First-principles data

CaLaPt2In4 (Amm2) / r2SCAN / spectral position of the reflectivity minimum: 550 nm / reflectance at the dip: 51 %
Ti2Co2Pd (P4/mbm, no. 127) / r2SCAN / spectral position of the reflectivity minimum: 520 nm / reflectance at the dip: 54 %
Ti4Te5S (C2/m) / r2SCAN / spectral position of the reflectivity minimum: 480 nm / reflectance at the dip: 39 %
SrTiRhP2 (I-4m2, no. 119) / r2SCAN / spectral position of the reflectivity minimum: 660 nm / reflectance at the dip: 33 %
Sc2CoPt (P4/mmm, no. 123) / r2SCAN / spectral position of the reflectivity minimum: 540 nm / reflectance at the dip: 39 %
MgRhAg2 (P4/mmm, no. 123) / r2SCAN / spectral position of the reflectivity minimum: 410 nm / reflectance at the dip: 52 %
Bi4SeS2 (R-3m) / r2SCAN+rVV10 / spectral position of the reflectivity minimum: 610 nm / reflectance at the dip: 42 %
Ti3WC4 (R-3m, no. 166) / r2SCAN / spectral position of the reflectivity minimum: 580 nm / reflectance at the dip: 39 %
Zr2Ni3Al5 (Cmc21, no. 36) / r2SCAN / spectral position of the reflectivity minimum: 400 nm / reflectance at the dip: 45 %
BiSc5Se4 (Immm) / r2SCAN / spectral position of the reflectivity minimum: 530 nm / reflectance at the dip: 24 %
Sc6Ga2CO (Fm-3m, no. 225) / r2SCAN / spectral position of the reflectivity minimum: 560 nm / reflectance at the dip: 46 %
Mg2HfPd2 (Cmmm, no. 65) / r2SCAN / spectral position of the reflectivity minimum: 430 nm / reflectance at the dip: 40 %
TiPdPtGa (F-43m, no. 216) / r2SCAN / spectral position of the reflectivity minimum: 440 nm / reflectance at the dip: 36 %
Sc5Cu4Zn (P4/mmm, no. 123) / r2SCAN / spectral position of the reflectivity minimum: 480 nm / reflectance at the dip: 33 %
V2CAs (P63/mmc) / r2SCAN / spectral position of the reflectivity minimum: 460 nm / reflectance at the dip: 38 %
Sr2Au2Al (C2/m) / r2SCAN / spectral position of the reflectivity minimum: 480 nm / reflectance at the dip: 53 %